Relaxed structures from a DFT study of these cases:
- tricarbonyl(1,3-cyclohexadiene)ruthenium adsorbed on a full inhibitor layer of 3-hexyne (bound by hexyne → C6H9* + ½ H2; 2.7 per nm²) on bare Cu(111)
- the reaction Ru(chd)(CO)3 → Ru(chd)(CO)2* + CO* (Ru(chd)(CO)3 = tricarbonyl(1,3-cyclohexadiene)ruthenium) at a full inhibitor layer of 3-hexyne (bound by hexyne → C6H9* + ½ H2; 2.7 per nm²) on bare Cu(111)
- tricarbonyl(1,3-cyclohexadiene)ruthenium adsorbed on a full inhibitor layer of 3-hexyne (bound by hexyne → C6H9* + ½ H2; 2.7 per nm²), less one molecule per cell, on bare Cu(111)
- the reaction Ru(chd)(CO)3 → Ru(chd)(CO)2* + CO* (Ru(chd)(CO)3 = tricarbonyl(1,3-cyclohexadiene)ruthenium) at a full inhibitor layer of 3-hexyne (bound by hexyne → C6H9* + ½ H2; 2.7 per nm²), less one molecule per cell, on bare Cu(111)
- the reaction Ru(chd)(CO)3 → Ru(CO)3* + chd* (Ru(chd)(CO)3 = tricarbonyl(1,3-cyclohexadiene)ruthenium) at a full inhibitor layer of 3-hexyne (bound by hexyne → C6H9* + ½ H2; 2.7 per nm²), less one molecule per cell, on bare Cu(111)

They can include metastable forms and reference structures, such as a clean host or a free molecule. Learned potentials proposed many of the starting structures, and made any amorphous part.

A slab (C33Cu108H44O3Ru), relaxed in r2SCAN+rVV10 with the first 54 atoms held:
189
Lattice="13.0813 0 0 -6.5407 11.3288 0 0 0 30" pbc="T T F"
Cu 2.907 0 6
Cu 7.267 0 6
Cu 11.628 0 6
Cu 0.727 1.259 6
Cu 5.087 1.259 6
Cu 9.448 1.259 6
Cu -1.454 2.518 6
Cu 2.907 2.518 6
Cu 7.267 2.518 6
Cu 0.727 3.776 6
Cu 5.087 3.776 6
Cu 9.448 3.776 6
Cu -1.454 5.035 6
Cu 2.907 5.035 6
Cu 7.267 5.035 6
Cu -3.634 6.294 6
Cu 0.727 6.294 6
Cu 5.087 6.294 6
Cu -1.454 7.553 6
Cu 2.907 7.553 6
Cu 7.267 7.553 6
Cu -3.634 8.811 6
Cu 0.727 8.811 6
Cu 5.087 8.811 6
Cu -5.814 10.07 6
Cu -1.453 10.07 6
Cu 2.907 10.07 6
Cu 1.454 0 8.056
Cu 5.814 0 8.056
Cu 10.174 0 8.056
Cu -0.727 1.259 8.056
Cu 3.634 1.259 8.056
Cu 7.994 1.259 8.056
Cu 1.454 2.518 8.056
Cu 5.814 2.518 8.056
Cu 10.174 2.518 8.056
Cu -0.727 3.776 8.056
Cu 3.634 3.776 8.056
Cu 7.994 3.776 8.056
Cu -2.907 5.035 8.056
Cu 1.454 5.035 8.056
Cu 5.814 5.035 8.056
Cu -0.727 6.294 8.056
Cu 3.634 6.294 8.056
Cu 7.994 6.294 8.056
Cu -2.907 7.553 8.056
Cu 1.454 7.553 8.056
Cu 5.814 7.553 8.056
Cu -5.087 8.811 8.056
Cu -0.727 8.811 8.056
Cu 3.634 8.811 8.056
Cu -2.907 10.07 8.056
Cu 1.454 10.07 8.056
Cu 5.814 10.07 8.056
Cu 2.154 1.223 10.134
Cu 6.527 1.243 10.131
Cu 10.89 1.232 10.123
Cu 0 2.51 10.098
Cu 4.368 2.495 10.086
Cu 8.737 2.485 10.109
Cu -2.166 3.763 10.115
Cu 2.168 3.75 10.072
Cu 6.541 3.79 10.093
Cu -0.008 5.022 10.135
Cu 4.323 5.035 10.12
Cu 8.694 5.028 10.088
Cu -2.178 6.261 10.088
Cu 2.165 6.276 10.077
Cu 6.514 6.293 10.094
Cu 0.007 7.526 10.097
Cu 4.366 7.539 10.117
Cu 8.711 7.542 10.081
Cu -2.172 8.814 10.076
Cu 2.179 8.817 10.065
Cu 6.528 8.779 10.121
Cu -4.345 10.073 10.091
Cu -0.015 10.087 10.11
Cu -2.168 11.324 10.103
Cu 6.519 11.308 10.083
Cu 8.695 0.014 10.165
Cu 4.382 10.056 10.157
Cu 2.908 2.497 12.083
Cu -1.448 2.563 12.126
Cu 7.273 2.566 12.085
Cu 5.068 3.77 12.088
Cu 9.419 3.814 12.073
Cu -3.595 6.278 12.099
Cu -1.453 7.548 12.071
Cu 2.877 7.56 12.069
Cu -3.619 8.776 12.088
Cu 0.739 8.815 12.075
Cu -5.753 10.043 12.062
Cu 2.892 10.038 12.107
Cu 0.699 1.194 12.176
Cu 5.077 1.351 12.209
Cu 0.756 3.679 12.159
Cu 2.827 5.014 12.169
Cu -1.459 5.05 12.249
Cu 7.233 5.078 12.183
Cu 4.98 6.204 12.208
Cu 0.738 6.392 12.203
Cu 7.373 7.541 12.166
Cu -1.488 9.968 12.183
Cu 5.118 11.216 12.236
Cu -3.594 11.317 12.201
Cu 9.461 1.248 12.282
Cu 5.084 8.766 12.25
Cu 0.717 11.327 12.279
C 4.336 0.006 13.681
C 5.692 0 13.688
C -0.695 1.333 13.699
C 11.042 1.325 13.742
C 0.071 4.915 13.693
C 1.416 5.033 13.665
C 6.578 6.38 13.668
C 5.642 7.37 13.711
C -1.151 4.894 14.347
C 9.809 1.332 14.384
C 5.118 8.461 14.387
C 0.338 11.196 14.391
H 9.534 3.466 14.519
H -1.557 3.912 14.563
H 4.045 8.481 14.555
H 7.351 0.783 14.728
H 0.239 9.062 14.664
H 9.478 0.373 14.776
H 0.875 2.245 14.809
H 3.259 2.253 14.771
H 3.24 4.833 14.794
H 7.949 5.141 14.768
H -1.32 6.989 14.832
H 6.926 9.546 14.796
H 5.659 4.092 14.942
H 2.371 7.222 14.9
H -3.934 11.129 14.949
C 3.641 0.14 15.029
H 0.738 0.531 15.048
C 0.145 1.446 14.967
H 8.131 2.547 15.033
C 9.224 2.556 15.041
C 2.19 5.074 14.975
C 7.054 5.739 14.964
O -3.894 8.45 15.054
H 1.791 9.765 15.118
C 0.71 9.936 15.122
H -2.766 6.039 15.171
C -1.675 6.02 15.192
C 5.95 9.363 15.251
H 5.451 10.322 15.39
C 3.687 1.581 15.523
C 5.993 4.874 15.631
C 2.075 6.452 15.619
H 7.352 6.551 15.638
H 4.719 1.896 15.694
H 1.791 4.307 15.652
H -2.395 10.813 15.751
H 5.122 5.473 15.908
H 1.047 6.664 15.92
H 9.551 2.628 16.088
H -1.359 5.901 16.238
C -3.849 8.4 16.197
H 6.12 8.924 16.246
H 0.388 9.992 16.17
C -0.608 1.686 16.27
H -1.111 2.655 16.267
H 11.717 0.919 16.45
H 3.127 1.697 16.455
H 6.385 4.395 16.533
H 2.717 6.531 16.5
H 0.092 1.673 17.108
H 9.115 5.528 17.246
H 6.969 6.696 17.815
Ru -3.693 8.278 18.095
C 9.073 6.08 18.181
C -1.789 8.236 18.156
O -0.648 8.157 18.237
C -3.995 10.158 18.307
O -4.189 11.28 18.445
C 7.84 6.758 18.457
H -2.205 5.257 18.977
C 9.866 5.482 19.323
H 9.418 4.523 19.608
C 7.879 7.64 19.562
H 7.043 8.289 19.792
C -3.944 7.713 20.239
C -3.178 6.438 20.526
H -2.148 6.69 20.786
H -3.843 8.495 20.984
H 9.473 5.956 21.412

A slab (C33Cu108H44O3Ru), relaxed in r2SCAN+rVV10 with the first 54 atoms held:
189
Lattice="13.0813 0 0 -6.5407 11.3288 0 0 0 30" pbc="T T F"
Cu 2.907 0 6
Cu 7.267 0 6
Cu 11.628 0 6
Cu 0.727 1.259 6
Cu 5.087 1.259 6
Cu 9.448 1.259 6
Cu -1.454 2.518 6
Cu 2.907 2.518 6
Cu 7.267 2.518 6
Cu 0.727 3.776 6
Cu 5.087 3.776 6
Cu 9.448 3.776 6
Cu -1.454 5.035 6
Cu 2.907 5.035 6
Cu 7.267 5.035 6
Cu -3.634 6.294 6
Cu 0.727 6.294 6
Cu 5.087 6.294 6
Cu -1.454 7.553 6
Cu 2.907 7.553 6
Cu 7.267 7.553 6
Cu -3.634 8.811 6
Cu 0.727 8.811 6
Cu 5.087 8.811 6
Cu -5.814 10.07 6
Cu -1.453 10.07 6
Cu 2.907 10.07 6
Cu 1.454 0 8.056
Cu 5.814 0 8.056
Cu 10.174 0 8.056
Cu -0.727 1.259 8.056
Cu 3.634 1.259 8.056
Cu 7.994 1.259 8.056
Cu 1.454 2.518 8.056
Cu 5.814 2.518 8.056
Cu 10.174 2.518 8.056
Cu -0.727 3.776 8.056
Cu 3.634 3.776 8.056
Cu 7.994 3.776 8.056
Cu -2.907 5.035 8.056
Cu 1.454 5.035 8.056
Cu 5.814 5.035 8.056
Cu -0.727 6.294 8.056
Cu 3.634 6.294 8.056
Cu 7.994 6.294 8.056
Cu -2.907 7.553 8.056
Cu 1.454 7.553 8.056
Cu 5.814 7.553 8.056
Cu -5.087 8.811 8.056
Cu -0.727 8.811 8.056
Cu 3.634 8.811 8.056
Cu -2.907 10.07 8.056
Cu 1.454 10.07 8.056
Cu 5.814 10.07 8.056
Cu 8.715 0.015 10.117
Cu 2.148 1.235 10.105
Cu 10.907 1.239 10.112
Cu 6.54 1.261 10.083
Cu 0.002 2.521 10.102
Cu 4.369 2.477 10.09
Cu 8.74 2.491 10.109
Cu -2.163 3.763 10.119
Cu 2.169 3.754 10.073
Cu 6.536 3.801 10.09
Cu -0.002 5.032 10.134
Cu 4.319 5.026 10.121
Cu 8.698 5.033 10.09
Cu -2.169 6.269 10.096
Cu 2.155 6.277 10.082
Cu 6.514 6.298 10.099
Cu 4.359 7.532 10.108
Cu 8.705 7.539 10.094
Cu -2.171 8.831 10.1
Cu 2.148 8.814 10.085
Cu 6.527 8.767 10.137
Cu 4.39 10.044 10.132
Cu -4.362 10.055 10.071
Cu -0.008 10.076 10.141
Cu -2.182 11.318 10.088
Cu 6.526 11.302 10.083
Cu 0.015 7.555 10.16
Cu 2.858 7.554 12.048
Cu 2.922 2.453 12.079
Cu -1.431 2.57 12.147
Cu 7.272 2.581 12.073
Cu 5.05 3.699 12.086
Cu 9.43 3.827 12.082
Cu -3.612 6.289 12.099
Cu -1.492 7.587 12.089
Cu -3.645 8.796 12.112
Cu -5.776 10.021 12.083
Cu 2.931 10.051 12.051
Cu -3.694 11.312 12.11
Cu 7.359 0.127 12.173
Cu 0.682 1.212 12.169
Cu 5.097 1.206 12.173
Cu 9.509 1.286 12.234
Cu 0.778 3.693 12.156
Cu -1.449 5.045 12.234
Cu 2.818 5.008 12.164
Cu 7.237 5.069 12.176
Cu 4.982 6.161 12.184
Cu 7.348 7.529 12.228
Cu -1.581 10.071 12.226
Cu 5.127 11.203 12.209
Cu 0.713 6.416 12.257
Cu 5.068 8.73 12.251
Cu 0.709 8.891 12.284
C -0.724 1.287 13.703
C 0.07 5.013 13.749
C 1.414 5.031 13.705
C 6.488 6.267 13.708
C 5.657 7.326 13.744
C 0.22 10.354 13.717
C -0.748 11.32 13.694
C 11.016 1.216 13.755
C 9.759 1.179 14.343
C -1.178 4.78 14.314
C 4.997 8.375 14.362
H 3.322 1.057 14.519
H 3.926 8.252 14.517
C 0.778 9.332 14.459
H 1.863 9.256 14.503
H 9.384 0.194 14.623
H 9.41 3.293 14.605
H -1.374 3.742 14.573
H -1.916 6.783 14.632
H 0.871 2.146 14.818
H 3.04 4.25 14.849
H 6.61 4.442 14.803
H 5.664 1.746 14.928
H 6.728 9.507 14.931
H 0.751 0.425 14.98
C 5.401 0.684 14.996
C 0.145 1.336 14.957
C 2.267 5.018 14.969
C 6.86 5.496 14.968
H 7.952 5.523 15.049
H 2.812 5.97 14.996
H 8.05 2.267 15.061
C 9.139 2.342 15.072
H -3.043 5.51 15.079
C -1.988 5.789 15.073
C 5.686 9.384 15.233
H 5.192 10.352 15.167
C 3.912 0.572 15.304
H -1.067 8.694 15.342
H -2.945 10.855 15.348
O -4.044 8.271 15.362
H 0.247 7.514 15.485
C 0.007 8.579 15.501
H 5.988 0.257 15.819
H 9.47 2.362 16.12
H -1.646 5.844 16.116
H 5.135 6.008 16.185
H 3.677 1.05 16.259
C -0.593 1.516 16.279
H -1.13 2.467 16.309
H 0.967 3.861 16.272
C 1.51 4.807 16.275
C 6.224 5.99 16.261
H 5.662 9.07 16.285
H 11.764 0.72 16.454
H 0.784 5.604 16.45
H 6.56 6.999 16.508
C -3.855 8.449 16.478
H 0.243 8.96 16.504
H 0.118 1.507 17.108
H 2.207 4.794 17.117
H 6.495 5.33 17.09
H -1.289 7.064 17.719
H 9.64 5.831 18.116
Ru -3.58 8.707 18.357
C -2.426 10.225 18.355
O -1.66 11.075 18.423
C -5.265 9.589 18.541
C -1.862 7.309 18.607
O 6.818 10.13 18.697
C -3.098 6.609 18.788
H -0.3 8.448 19.518
C -3.924 7.113 19.822
C -1.04 7.702 19.816
H 8.159 6.727 19.984
H -0.472 6.828 20.157
C -3.388 8.248 20.52
C -1.934 8.24 20.942
H -4.066 8.75 21.204
H -1.636 9.252 21.22
H -1.826 7.628 21.845

A slab (C33Cu108H44O3Ru), relaxed in r2SCAN+rVV10 with the first 54 atoms held:
189
Lattice="13.0813 0 0 -6.5407 11.3288 0 0 0 30" pbc="T T F"
Cu 2.907 0 6
Cu 7.267 0 6
Cu 11.628 0 6
Cu 0.727 1.259 6
Cu 5.087 1.259 6
Cu 9.448 1.259 6
Cu -1.454 2.518 6
Cu 2.907 2.518 6
Cu 7.267 2.518 6
Cu 0.727 3.776 6
Cu 5.087 3.776 6
Cu 9.448 3.776 6
Cu -1.454 5.035 6
Cu 2.907 5.035 6
Cu 7.267 5.035 6
Cu -3.634 6.294 6
Cu 0.727 6.294 6
Cu 5.087 6.294 6
Cu -1.454 7.553 6
Cu 2.907 7.553 6
Cu 7.267 7.553 6
Cu -3.634 8.811 6
Cu 0.727 8.811 6
Cu 5.087 8.811 6
Cu -5.814 10.07 6
Cu -1.453 10.07 6
Cu 2.907 10.07 6
Cu 1.454 0 8.056
Cu 5.814 0 8.056
Cu 10.174 0 8.056
Cu -0.727 1.259 8.056
Cu 3.634 1.259 8.056
Cu 7.994 1.259 8.056
Cu 1.454 2.518 8.056
Cu 5.814 2.518 8.056
Cu 10.174 2.518 8.056
Cu -0.727 3.776 8.056
Cu 3.634 3.776 8.056
Cu 7.994 3.776 8.056
Cu -2.907 5.035 8.056
Cu 1.454 5.035 8.056
Cu 5.814 5.035 8.056
Cu -0.727 6.294 8.056
Cu 3.634 6.294 8.056
Cu 7.994 6.294 8.056
Cu -2.907 7.553 8.056
Cu 1.454 7.553 8.056
Cu 5.814 7.553 8.056
Cu -5.087 8.811 8.056
Cu -0.727 8.811 8.056
Cu 3.634 8.811 8.056
Cu -2.907 10.07 8.056
Cu 1.454 10.07 8.056
Cu 5.814 10.07 8.056
Cu 8.684 0.008 10.14
Cu 2.144 1.213 10.143
Cu 6.534 1.242 10.103
Cu 10.89 1.224 10.112
Cu 0.005 2.496 10.103
Cu 4.367 2.495 10.054
Cu 8.744 2.491 10.09
Cu 2.178 3.748 10.067
Cu -2.16 3.759 10.106
Cu 6.551 3.795 10.082
Cu -0.004 5.016 10.124
Cu 4.338 5.049 10.127
Cu 8.71 5.045 10.073
Cu -2.173 6.269 10.096
Cu 2.163 6.276 10.066
Cu 6.539 6.305 10.095
Cu -0.009 7.527 10.099
Cu 4.374 7.538 10.101
Cu -4.348 7.574 10.124
Cu -2.2 8.807 10.108
Cu 2.161 8.813 10.053
Cu -0.031 10.085 10.104
Cu 4.374 10.051 10.137
Cu -2.204 11.299 10.107
Cu 6.534 11.29 10.1
Cu 6.546 8.786 10.16
Cu -4.327 10.053 10.176
Cu 2.873 7.558 12.028
Cu 5.071 1.283 12.077
Cu 2.918 2.518 12.062
Cu -1.461 2.554 12.121
Cu 7.264 2.551 12.069
Cu 0.777 3.675 12.147
Cu 5.088 3.759 12.061
Cu 9.423 3.812 12.061
Cu 7.276 5.05 12.139
Cu -3.589 6.266 12.087
Cu -1.475 7.543 12.077
Cu 0.719 8.808 12.069
Cu -5.736 10.033 12.13
Cu 2.868 10.038 12.07
Cu 0.642 1.195 12.215
Cu 9.419 1.252 12.231
Cu -1.447 5.037 12.236
Cu 2.857 5.035 12.158
Cu 5.065 6.211 12.205
Cu 0.745 6.381 12.194
Cu 7.397 7.524 12.179
Cu 5.052 8.78 12.232
Cu -1.508 9.958 12.162
Cu 5.087 11.215 12.216
Cu 7.233 0.002 12.277
Cu 2.86 0.065 12.305
C 10.914 1.298 13.723
C 12.26 1.277 13.714
C 0.098 4.798 13.711
C 1.419 5.065 13.663
C 4.16 0.662 13.794
C 6.532 6.715 13.785
C 5.411 7.449 13.831
C -1.253 11.102 13.789
H 3.436 8.053 14.214
C 9.66 1.34 14.321
C -1.141 4.744 14.319
C 4.486 8.326 14.331
Cu -2.998 10.128 14.332
C 0.075 11.13 14.31
H 3.055 2.393 14.365
H 5.417 3.218 14.43
H 0.287 8.984 14.353
H 9.419 3.484 14.505
H -1.563 3.757 14.477
H 7.191 4.856 14.627
H 9.26 0.391 14.671
H 3.308 5.228 14.676
H -3.386 8.377 14.678
H 6.927 0.707 14.83
C 3.849 1.764 14.798
H 1.763 9.841 14.807
H 7.978 2.558 14.899
C 2.25 5.122 14.938
H -1.262 6.805 14.87
C 0.672 9.866 14.882
C -0.053 1.347 15.032
H 0.641 2.194 14.967
C 9.067 2.56 14.974
C 6.996 5.882 14.964
H 5.602 10.036 15.033
H 0.595 0.463 15.096
H -2.763 5.9 15.109
C -1.674 5.842 15.182
C 4.982 2.661 15.271
H 7.979 6.265 15.267
H 1.764 7.207 15.28
C 4.766 9.406 15.338
H 7.455 9.379 15.426
H 3.897 10.057 15.439
H 2.15 4.17 15.474
H 3.38 1.303 15.67
H 5.779 2.101 15.756
H 5.041 5.55 15.817
C 1.822 6.273 15.844
C -3.642 8.556 15.755
H 0.419 9.744 15.944
H 9.329 2.591 16.041
H 4.597 3.384 15.993
C 6.03 5.874 16.14
C -4.96 8.92 16.147
H -1.415 5.675 16.237
H 11.425 0.674 16.34
C 12.152 1.484 16.272
H 11.597 2.423 16.25
H 0.839 6.086 16.276
H 4.983 8.986 16.328
H 5.922 6.874 16.566
H 2.537 6.408 16.66
H -1.768 7.985 16.668
H 6.369 5.193 16.924
C -2.824 8.117 16.874
H -0.329 1.485 17.178
C -1.77 10.963 17.177
O 5.789 0.147 17.27
H -3.494 6.129 17.33
Ru -3.478 10.135 17.344
C 2.262 0.565 17.513
C 7.799 8.773 17.518
O 1.923 1.622 17.796
C -3.431 7.103 17.828
H 6.865 9.222 17.845
H 7.527 6.753 18.141
C 8.258 7.553 18.289
H -2.765 6.971 18.683
C -3.267 9.957 19.21
H 8.25 7.774 19.358
O -3.143 9.798 20.336

A slab (C33Cu108H44O3Ru), relaxed in r2SCAN+rVV10 with the first 54 atoms held:
189
Lattice="13.0813 0 0 -6.5407 11.3288 0 0 0 30" pbc="T T F"
Cu 2.907 0 6
Cu 7.267 0 6
Cu 11.628 0 6
Cu 0.727 1.259 6
Cu 5.087 1.259 6
Cu 9.448 1.259 6
Cu -1.454 2.518 6
Cu 2.907 2.518 6
Cu 7.267 2.518 6
Cu 0.727 3.776 6
Cu 5.087 3.776 6
Cu 9.448 3.776 6
Cu -1.454 5.035 6
Cu 2.907 5.035 6
Cu 7.267 5.035 6
Cu -3.634 6.294 6
Cu 0.727 6.294 6
Cu 5.087 6.294 6
Cu -1.454 7.553 6
Cu 2.907 7.553 6
Cu 7.267 7.553 6
Cu -3.634 8.811 6
Cu 0.727 8.811 6
Cu 5.087 8.811 6
Cu -5.814 10.07 6
Cu -1.453 10.07 6
Cu 2.907 10.07 6
Cu 1.454 0 8.056
Cu 5.814 0 8.056
Cu 10.174 0 8.056
Cu -0.727 1.259 8.056
Cu 3.634 1.259 8.056
Cu 7.994 1.259 8.056
Cu 1.454 2.518 8.056
Cu 5.814 2.518 8.056
Cu 10.174 2.518 8.056
Cu -0.727 3.776 8.056
Cu 3.634 3.776 8.056
Cu 7.994 3.776 8.056
Cu -2.907 5.035 8.056
Cu 1.454 5.035 8.056
Cu 5.814 5.035 8.056
Cu -0.727 6.294 8.056
Cu 3.634 6.294 8.056
Cu 7.994 6.294 8.056
Cu -2.907 7.553 8.056
Cu 1.454 7.553 8.056
Cu 5.814 7.553 8.056
Cu -5.087 8.811 8.056
Cu -0.727 8.811 8.056
Cu 3.634 8.811 8.056
Cu -2.907 10.07 8.056
Cu 1.454 10.07 8.056
Cu 5.814 10.07 8.056
Cu 2.171 8.822 10.05
Cu 2.153 1.224 10.139
Cu 6.533 1.247 10.114
Cu 10.906 1.229 10.123
Cu 0.005 2.506 10.107
Cu 4.362 2.494 10.069
Cu 8.745 2.486 10.099
Cu 2.166 3.75 10.076
Cu -2.161 3.762 10.121
Cu 6.538 3.792 10.087
Cu -0.004 5.016 10.129
Cu 4.33 5.037 10.106
Cu 8.697 5.03 10.084
Cu -2.174 6.26 10.085
Cu 2.168 6.272 10.061
Cu 6.532 6.307 10.112
Cu -0.007 7.533 10.083
Cu 4.367 7.536 10.092
Cu 8.7 7.546 10.107
Cu -2.202 8.819 10.108
Cu 4.384 10.049 10.142
Cu -4.354 10.071 10.109
Cu -0.023 10.093 10.106
Cu -2.171 11.319 10.097
Cu 6.54 11.282 10.107
Cu 8.7 0.018 10.151
Cu 6.534 8.779 10.184
Cu 2.869 7.571 12.02
Cu 2.908 2.51 12.087
Cu -1.432 2.569 12.149
Cu 7.274 2.561 12.073
Cu 5.064 3.757 12.073
Cu 9.429 3.812 12.071
Cu -3.579 6.251 12.098
Cu 0.753 6.401 12.145
Cu -1.451 7.542 12.075
Cu 0.728 8.821 12.054
Cu 2.895 10.048 12.074
Cu 2.985 0.014 12.199
Cu 0.699 1.178 12.188
Cu 5.08 1.35 12.152
Cu 0.766 3.671 12.198
Cu 2.835 5.018 12.157
Cu -1.432 5.053 12.243
Cu 7.249 5.057 12.156
Cu 5.012 6.193 12.152
Cu -3.611 8.75 12.18
Cu -5.742 10.017 12.209
Cu -1.479 9.961 12.219
Cu 5.127 11.198 12.215
Cu 7.274 0.006 12.258
Cu 9.459 1.257 12.266
Cu 7.369 7.492 12.323
Cu 5.042 8.753 12.268
C 1.424 5.159 13.644
C 4.455 0.149 13.675
C 12.327 1.225 13.689
C 10.99 1.404 13.722
C 0.095 4.861 13.697
C -4.863 8.975 13.654
C -0.779 11.138 13.729
C 6.347 6.445 13.776
C 5.314 7.293 13.849
H 3.42 8.104 14.275
C 9.766 1.426 14.374
H 9.4 3.562 14.419
C -1.097 5.048 14.374
C 4.497 8.263 14.361
C 0.439 11.137 14.379
H 0.669 8.999 14.503
H -1.699 4.173 14.6
H 6.709 4.515 14.621
H 2.767 0.939 14.712
H 3.238 5.628 14.701
H 9.449 0.484 14.814
H 7.289 0.756 14.81
H 0.909 1.868 14.85
H -0.76 7.124 14.821
C 2.21 5.34 14.934
C 6.776 5.564 14.933
O -4.846 8.971 14.85
H 2.15 9.899 14.858
C 3.695 0.418 14.959
C 0.053 1.2 14.98
H 8.069 2.594 15.036
C 9.159 2.657 14.989
C 1.063 9.907 14.973
H 0.479 0.194 15.079
H 7.844 5.746 15.088
H -2.424 6.6 15.065
C -1.381 6.293 15.163
H 4.503 10.251 15.196
H 2.659 3.262 15.274
C 4.94 9.268 15.384
H 6.022 9.368 15.374
H -3.144 10.789 15.395
H 4.9 2.139 15.492
H 1.757 6.186 15.471
C 2.212 4.1 15.817
C 4.502 1.234 15.964
H 9.526 2.798 16.015
H 0.834 9.856 16.043
H 1.196 3.824 16.107
H 4.934 5.572 16.076
C -0.705 1.592 16.242
H -1.099 2.607 16.161
C 5.996 5.776 16.222
H -1.182 6.13 16.23
H 5.339 0.657 16.361
H 11.534 0.924 16.434
H 4.627 8.947 16.386
H 6.103 6.805 16.573
H 2.796 4.266 16.725
H 3.876 1.542 16.804
H 6.369 5.112 17.005
C -2.388 8.926 16.985
H 1.955 0.252 17.071
H -0.042 1.558 17.108
C 8.988 6.78 17.13
Ru -4.232 8.646 17.124
O -1.261 9.13 17.145
O 9.136 5.649 17.312
H 6.416 10.266 17.283
C -4.596 10.775 17.798
C 7.279 10.032 17.894
C 7.32 8.85 18.662
H -2.735 11.277 18.731
H 6.469 8.187 18.756
C -3.743 10.989 19.034
C -4.445 8.586 19.22
H 2.393 0.504 19.607
H -4.316 7.619 19.7
C -3.705 9.72 19.9
H -2.673 9.411 20.082
H -4.152 9.903 20.884
